First-principles data

compound, space group, method, result
K5Cu3Hf4O12, P-62m, "the study of doping limits (r2SCAN, against HSE06's band edges)", n-type doping limit below the CBM 2.66 eV
Li2InGaSi2Te2Se6, P1, "the study of doping limits (r2SCAN+rVV10, against HSE06's band edges)", n-type doping limit below the CBM 0.99 eV; p-type pinning level E_pin − E_VBM 0.99 eV; lower of the n-type and p-type doping limits 0.99 eV
Mg₃Nb₆O₁₁, No. 164, "the study of doping limits (r2SCAN, against HSE06's band edges)", n-type doping limit below the CBM -0.40 eV; p-type pinning level E_pin − E_VBM -0.41 eV
La7Ni4Sb3Te6, P31m, "the study of doping limits (r2SCAN+rVV10, against HSE06's band edges)", n-type doping limit below the CBM -0.36 eV
orthorhombic lanthanum rhodate, -, "the study of doping limits (r2SCAN, against HSE06's band edges)", n-type doping limit below the CBM 0.45 eV; p-type pinning level E_pin − E_VBM -1.36 eV
SrCu₂GeS₄, No. 121, "the study of doping limits (r2SCAN, against HSE06's band edges)", n-type doping limit below the CBM 1.39 eV
LiMg₁₄InSeS₁₅, No. 8, "the study of doping limits (r2SCAN, against HSE06's band edges)", n-type doping limit below the CBM 0.98 eV; p-type pinning level E_pin − E_VBM 1.50 eV; lower of the n-type and p-type doping limits 0.98 eV
Cs2Ga2TeSe3, P1, "the study of doping limits (r2SCAN, against HSE06's band edges)", n-type doping limit below the CBM 0.39 eV
Zr₃Sn₇O₂₀, No. 13, "the study of doping limits (r2SCAN, against HSE06's band edges)", n-type doping limit below the CBM -0.91 eV; p-type pinning level E_pin − E_VBM 1.06 eV
SrCa₂SnTe₄, No. 123, "the study of doping limits (r2SCAN+rVV10, against HSE06's band edges)", n-type doping limit below the CBM 0.64 eV
InGaO₃, No. 33, "the study of doping limits (r2SCAN, against HSE06's band edges)", n-type doping limit below the CBM -1.24 eV
Hg₃Ti₅Br₁₀, No. 8, "the study of doping limits (r2SCAN+rVV10, against HSE06's band edges)", n-type doping limit below the CBM 1.50 eV